First-principles data

| Compound | Symmetry | Theory | Lattice thermal conductivity in its best direction at 300 K by the Boltzmann equation in r2SCAN [W/(m K)] |
|---|---|---|---|
| Li$_{2}$MgSi | #215 | r2SCAN | 3.50 |